Calculated properties

NaLaTiO4 (P4/nmm) was studied in DFT (r2SCAN), where its energy above the convex hull equals 2 meV atom⁻¹, its atomization energy per atom equals 6.25 eV per atom and its volumetric mass density equals 4.91 g/cc.